Computed values

Compound	Symmetry	Method	Remark	E_form [eV/atom]
Rb₃AlF₆	I4/mmm	PET-MAD-S 1.6 (machine-learned potential)	-	-3.36
Sr2Pt3AuGa4	P-4m2	SevenNet-l3i5 (machine-learned potential)	-	-0.80
In₃AlN₂Sb₂	Cm	r2SCAN	-	-0.04
KNa2PO4	I-42m	MACE-MPA-0 (machine-learned potential)	-	-2.33
AuCuTe	Cmcm	LAK	doubtful: it includes the strain energy of another functional's geometry	-0.07
SrSnS₃	Pm-3m	TM	-	-0.99
Mo2Co5Rh	Amm2	rev-vdW-DF2	doubtful: it includes the strain energy of another functional's geometry	-0.10
Sn3SeTe2	Immm	r2SCAN	-	-0.30
Sr₂AsCl	R-3m	r2SCAN	-	-1.97
La3GeS2	C2/c	PBEsol	-	-1.80
W₅Te₈	C2/m	r2SCAN	-	0.11
Ba2ZnSeO6	R-3m	PBEsol	-	-1.92
CrMoB2	Amm2	MS2	doubtful: it includes the strain energy of another functional's geometry	-0.38
Rb₂TeCl₄Br₂	I4/mmm	PBEsol	-	-1.30
Ir4MgZnTi2	I4/mmm	SCAN	doubtful: it includes the strain energy of another functional's geometry	-0.83
MgSnB₄	P6/mmm	HSE06	doubtful: it includes the strain energy of another functional's geometry	0.30
Ta₂Pd₄Au₃	C2/m	MS-B86bl	-	-0.40
PtNiCu₂Al₆	P3m1	PBEsol	-	-0.51
Cs2AlH5	P4/mmm	SevenNet-l3i5 (machine-learned potential)	-	-0.21
MgNi₂O₃	C2/c	HSE06	not the ground state	-1.96
MgCdSeTe	R3m	r2SCAN	-	-0.95
Ni₂CuSn₄	R-3m	PBEsol	-	-0.21
Sr₃GeO₅	P-43m	rSCAN	-	-2.71
MoW₆	C2/m	PBEsol	-	0.00